reaction Ta(N(CH3)2)5(g) + 4 [Al(CH3)2Cl]2(g) + 2 H2(g) → Al3Ta(s) + Al(CH3)3(g) + 4 Al(CH3)Cl2(g) + 5 CH3NCH2(g) + 9 CH4(g)
functional: RPBE//rev-vdW-DF2
remark: this method missed its lab check, putting depositions too far uphill
ΔE_elec of reaction: 2.07 eV
reaction free energy at 200 °C with each gas at 1 bar: -6.59 eV
reaction free energy at 300 °C with each gas at 1 bar: -8.29 eV
reaction free energy at 400 °C with each gas at 1 bar: -9.97 eV

pristine Mo(110), reaction MoCl5 → MoCl4* + Cl* at a full inhibitor layer of bis(dimethylamino)dimethylsilane (bound by SiMe2(NMe2)2 → SiC6H17N2* + ½ H2; 2.0 per nm²), supercell area 1.54 nm², p_gas = 10 Pa
functional: transition-state theory on rev-vdW-DF2//r2SCAN+rVV10
remark: not checked against measurements; from a constrained structure, not a true saddle; other bonds change too; the inhibitors move aside, over an unknown barrier; with estimated vibrations
lg(k_rev/s⁻¹), T = 400 °C: 5.5

gas-phase electron-impact dissociative ionization e + SiCl2BrI → SiClBrI⁺ + Cl + 2e
functional: B2GP-PLYP-D3(BJ)//ωB97X-D3(BJ)
remark: not checked against measurements
Eth (thermochemical, 0 K): 11.89 eV

gas-phase electron-impact dissociative ionization e + CHFBrI → CHFBr⁺ + I + 2e
functional: PBE0-D3(BJ)//ωB97X-D3(BJ)
Eth (thermochemical, 0 K): 10.43 eV

the gas-phase dissociation AsO2H → AsO2 + H
functional: B2GP-PLYP-D3(BJ)//ωB97X-D3(BJ)
remark: not checked against measurements
ΔE_diss(0 K): 2.39 eV

amorphous Si2N2O (1.7 NH2/nm², 3.4 OH/nm², 3.4 NH/nm²), reaction O-H* + MoO2Cl2 → O-MoO2Cl* + HCl at a full inhibitor layer of (dimethylamino)trimethylsilane (bound by SiMe3(NMe2) + H* → SiC3H9* + C2H7N; 2.5 per nm²), supercell area 1.18 nm², p_gas = 10 Pa
functional: transition-state theory on HSE06-D3(BJ)//r2SCAN+rVV10
remark: not checked against measurements; its edge-sharing tetrahedra may be unusually reactive; one patch of a glass that a learned potential made; the slab has a lower form; with estimated vibrations
kB T² d ln k/dT for the reaction from the adsorbed state at 400 °C: 1.25 eV
log10 of the surface reaction rate constant relative to the adsorbed state, k in s⁻¹, T = 400 °C: 1.7
lg(k_rev/s⁻¹), T = 400 °C: 11.9
log10 of the reactive sticking probability at 400 °C: -11.6

isolated Zr atom on unsupported graphene with a 21.8° tilt GB made up of five- and seven-membered rings
functional: RPBE on r2SCAN+rVV10 geometries
remark: not checked against measurements
out-of-plane migration barrier through the layer from the landing site: 4.80 eV

hydroxylated m-ZrO2(-111) with 4.5 bridging OH/nm², reaction OH* + EtOH → OEt* + H2O (EtOH = ethanol), supercell area 1.33 nm², p_gas = 10 Pa
functional: transition-state theory on ωB97M-V//r2SCAN+rVV10
remark: r2SCAN+rVV10 missed its lab check on sticking probabilities; an upper limit; no saddle was found
log10 of the reactive sticking probability at 250 °C: -0.1

amorphous InGaO_x (In/Ga = 1/1), O atom (neighbours Ga at 1.91 Å (which has 4 O), In at 2.05 Å (4 O), In at 2.19 Å (5 O); 3.4 Å from the defect) at an O vacancy holding one H (charge 0; as H on metal; the missing O was bonded to 3 In and 1 Ga; nearest metals In at 1.6 Å, Ga at 2.2 Å, In at 2.3 Å, In at 3.3 Å and Ga at 3.6 Å)
functional: r²SCAN
remark: not checked against measurements; a learned potential made the glass; this form is never the stable one in HSE06
isotropic ¹⁷O hyperfine constant a_iso: -37.1 MHz
principal ¹⁷O hyperfine coupling constant of smallest magnitude: -25.3 MHz
intermediate-magnitude principal value of the ¹⁷O hyperfine tensor: -25.6 MHz
largest-magnitude principal value of the ¹⁷O hyperfine tensor: -60.6 MHz

Ti at the Σ9 (114)[1-10] symmetric tilt grain boundary in fcc Cu, 0.92 solute atoms per nm²
functional: r²SCAN
remark: this method missed its lab check; a lower structure may exist
solute segregation energy from its most stable site in bulk Cu to the most favourable segregation site (negative for exothermic segregation): -0.42 eV

interstitial O in amorphous Ga-Zn oxide (Ga:Zn = 1:2), at a site where it rests at charge 0 as a peroxide ion, with O bonded to Ga at 1.89 Å, Zn at 2.03 Å, and O bonded to Zn at 2.05 Å, Zn at 2.23 Å, Zn at 2.24 Å
functional: HSE06 (relaxed in HSE06)
remark: a learned potential made the glass; not checked against measurements, and a related check on crystals missed; one site in one model
correlation energy U including structural relaxation: -0.26 eV

amorphous In-Zn oxide (In:Zn = 1:1), O atom (bonded to 3 In and 1 Zn; 3.87 Å from the defect) at interstitial H (charge -1; as a hydroxyl; nearest metals In at 2.6 Å, In at 2.6 Å, Zn at 2.7 Å, In at 2.7 Å and Zn at 2.7 Å)
functional: HSE06 on r2SCAN geometries
remark: such values missed their lab check; a learned potential made the glass; the structure isn't a minimum in HSE06; it may ionize in a larger cell; metals trap two of the electrons, and in HSE06 such forms are almost never as stable as charge +1; includes a lasting rearrangement of the glass
NQCC C_Q for ¹⁷O: 1.58 MHz

reaction Al(hfac)(CH3)* → Al(CH3)* + hfac* on Al-terminated θ-CuAl2(001), hfac: hexafluoroacetylacetonate
functional: harmonic transition-state theory on rev-vdW-DF2
remark: this method missed its lab check on barriers; the surface itself rearranges; the saddle has no imaginary mode on a rigid slab; the barrier may be too low, as DFT didn't follow the whole path
log10 of the reverse rate constant in s⁻¹ at 300 °C, per site at unit coverages: 3.3

gaseous TaCl4(OCH2CF3)⁻, doublet, anion of: tetrachloro(2,2,2-trifluoroethoxo)tantalum
functional: ωB97X-D3(BJ)
maximum Hirshfeld spin population on a single Cl atom: 0.07
Hirshfeld spin population on the 2,2,2-trifluoroethoxo ligand: 0.00

CH3CHCHC adsorbed on Al-terminated Al3Ti(110)
functional: rev-vdW-DF2
smallest bond length between C of the adsorbate and Al of the surface: 1.97 Å
smallest bond length between C of the adsorbate and Ti of the surface: 2.19 Å
length of the longest C-C bond within the adsorbed species: 1.52 Å
longest C-H bond length in the adsorbate: 1.11 Å

amorphous InGaZnO4 of low density (5.24 g/cm³), Zn atom (bonded to 4 O at 1.94 to 2.06 Å) (the higher in coupling of 2 such), defect-free, quenched sample 4
functional: r²SCAN
remark: such values missed their lab check; a learned potential made the glass
⁶⁷Zn quadrupole coupling constant (C_Q): 22.9 MHz
asymmetry parameter η of the electric field gradient tensor: 0.42

pristine CoSi2(111) terminated by a complete Si–Co–Si triple layer, O atom (bonded to C, and to Si of the surface; accepting an H bond from O) of intact adsorbed hexafluoroacetylacetone (enol), adsorbed at a surface density of 0.91 × 10¹⁴ per cm²
functional: RPBE ΔSCF on r2SCAN+rVV10 geometries
remark: not checked against measurements
core-level O 1s binding-energy shift (relative to O bonded to C in gaseous Hhfac, after adding the adsorbate-free surface's work function): -2.22 eV

amorphous HfO2 surface with F at an areal density of 6.7 atoms/nm², C atom (bonded to H and 2 C; one of 5 alike) of intact adsorbed aniline, adsorbed at a surface density of 0.84 × 10¹⁴ per cm²
functional: r2SCAN on r2SCAN+rVV10 geometries
remark: one small patch, and a learned potential made the glass; the surface is metastable, as it has a lower form
C Bader charge (ground state): -0.04 e
atoms-in-molecules (AIM) charge on C with the core vacancy present and its charge counted: -1.23 e
number of electrons gained by the adsorbate on core-hole formation from Bader analysis, which overestimates the charge transfer: 0.10
range of initial-state C 1s core-level shifts among like atoms (max − min): 0.29 eV

gaseous Mo(MeCp)(CO)⁻, triplet, anion of: carbonyl(methylcyclopentadienyl)molybdenum
functional: ωB97X-D3(BJ)
remark: a ground state's spin is unsure
minimum center–ligand bond length r(Mo–C): 1.897 Å
longest centre–ligand distance r_max(Mo–C): 2.409 Å
C-Mo-MeCp angle: 126 degrees

an adlayer of OH on Al-terminated γ-TiAl(110), 1.37 nm² cell
functional: rev-vdW-DF2
electron work function at a surface coverage of 0.7 nm⁻²: 4.16 eV
q_Bader per adsorbate (average, 0.7 nm⁻²): -0.97 e
electron work function at a surface coverage of 2.2 nm⁻²: 3.93 eV
q_Bader per adsorbate (average, 2.2 nm⁻²): -0.92 e
electron work function at a surface coverage of 8.8 nm⁻²: 3.22 eV
q_Bader per adsorbate (average, 8.8 nm⁻²): -0.88 e

α-Al2O3 (R-3c), Sr on Al's site, charge -1, Sr relaxed off the site
functional: HSE06
Sr–O distance for the 3 nearest O atoms among the neighbors of Sr and of its initial site: 2.13 Å
longitudinal force constant between Sr and each of the 3 nearest O atoms neighboring it or its starting site: 14.6 eV/Å²
distance r(Sr–O) to the 4th–6th closest O (counting the neighbours of Sr and those of its starting position): 2.44 Å
Sr–O stretching force constant for the 4th to 6th nearest O among the neighbors of Sr and of its initial site: 2.9 eV/Å²

interstitial H in amorphous In-Ga-Zn-O with an In:Ga:Zn atomic ratio of 1:3:2, one H–Zn bond (1.94 Å) and one H–In bond (2.17 Å), first O neighbour of H at 2.21 Å, defect in the 0 charge state
functional: r²SCAN
remark: a learned potential made the glass
net charge on H by Bader partitioning: -0.13 e

bare tetragonal SrTiO3(001), SrO-ended, etch step *Sr + *OH + HCl(g) → *Sr-Cl + H2O(g) (HCl turning OH into H2O, with its Cl going to Sr; once the site has reacted with 1 HCl), 1.21 nm² cell
functional: r2SCAN+rVV10
remark: not checked against measurements; a barrierless path may exist; a higher saddle may lie on the way; the saddle covers only a later part of the step
energy barrier from the adsorbed state: 0.26 eV
transition-state energy vs. reactants at infinite separation: -0.46 eV
max_(i<j) (Ej − Ei) along the reaction path, including desorption: 1.10 eV

the gas-phase reaction B(vinyl)Cl2 → BCl2 + vinyl
functional: a collision-limit estimate on CCSD(T)//PBE0-D3(BJ)
remark: not checked against measurements
log10 of an upper bound on the high-pressure rate constant in s⁻¹ at 200 °C: -34.0
log10 of an upper bound on the high-pressure rate constant in s⁻¹ at 300 °C: -24.8
log10 of an upper bound on the high-pressure rate constant in s⁻¹ at 400 °C: -18.2

zinc-blende GaP (F-43m), Ge on Ga's site, charge +1
functional: r²SCAN
Ge self-force constant (same in all directions): 13.2 eV/Å²

conversion of adsorbed CHCHCHC(CH)CHC and adsorbed oxygen into adsorbed CCHCHC(CH)CHC and adsorbed OH on Ru(0001)
functional: r2SCAN+rVV10//rev-vdW-DF2
remark: the same calculation in rev-vdW-DF2 missed its lab check
reaction barrier referenced to the separately adsorbed reactants: 1.67 eV

SiCl4 adsorbed on GaAs(110), with one OH on each top Ga and one H on each top As, coverage 0.74 per nm², intact
functional: r2SCAN+rVV10
remark: the surface is metastable, as it has a lower form; at best metastable, as a reacted form is lower in r2SCAN+rVV10
deformation energy of the substrate: 0.57 eV
adsorbate distortion energy: 2.50 eV
interaction energy of adsorbate and substrate frozen in their adsorbed geometries: -3.64 eV
non-local dispersion part of the adsorption energy: -0.41 eV
zero-point vibrational energy difference upon adsorption: 0.02 eV
maximum harmonic frequency of the adsorbate: 726 cm^-1

vacancy of In beside a vacancy of Se in free-standing monolayer InSe
functional: r2SCAN+rVV10
remark: such values missed their lab check
(0/-1) CTL above the VBM: 1.03 eV
(0/-1) CTL below the CBM: 1.04 eV
(0/-1) charge transition level relative to the vacuum level: -5.24 eV

WCl6 adsorbed at the bare (100) face of cubic TaN, distorted, 0.65 intact molecules per nm²
functional: r2SCAN+rVV10
remark: this method missed its lab check; the thin slab distorts; the surface is metastable, as it has a lower form; at best metastable, as a reacted form is lower in r2SCAN+rVV10
adsorption energy, negative when adsorption is favourable: -6.14 eV

dehydrated amorphous SiO2 with strained, exposed Si sites and 1.4 free OH/nm², N atom (bonded to 2 N) of intact adsorbed benzotriazole, adsorbed at a surface density of 0.69 × 10¹⁴ per cm²
functional: r2SCAN on r2SCAN+rVV10 geometries
remark: one small patch, and a learned potential made the glass; the surface is metastable, as it has a lower form
N Bader charge (ground state): 0.02 e

lone molybdenum atom on a free-standing one-layer 1H-WS2 membrane with a top-side S vacancy dimer
functional: HSE06+rVV10 on r2SCAN+rVV10 geometries
remark: the same calculation in r2SCAN+rVV10 missed its lab check
binding energy at the global-minimum site with respect to the free atom, positive if bound: 4.01 eV
ETS (through-sheet penetration, free atom = 0): 0.27 eV
energy at the most stable site relative to an adatom on the pristine sheet: -3.22 eV
transition-state energy for passing through the sheet, relative to an adatom on the pristine sheet: 1.07 eV

amorphous multicomponent oxide with In, Ga and Zn cations in a mole ratio of 10:1:1, In atom (bonded to 5 O at 2.07 to 2.29 Å), defect-free quenched configuration #3
functional: LAK on r2SCAN geometries
remark: such values missed their lab check, which had only other elements; a learned potential made the glass
¹¹⁵In quadrupolar coupling constant C_Q: 123 MHz